DFT results

La4O4PbSn3 [No. 107] by DFT-r2SCAN (remark: doubtful) => density of states within about 0.4 eV of the Fermi level 0.292 states/eV per atom